Cl at the Σ17 (530)[001] symmetrical tilt grain boundary in body-centred cubic W, solute on the W site 1.4 Å away from the interface plane, boundary area of 0.88 nm² per solute atom by DFT-r2SCAN (remark: this method missed its lab check; the solute relaxes over 1 Å off that site) → impurity segregation energy with respect to the substitutional position in bulk W (negative = attractive) -2.37 eV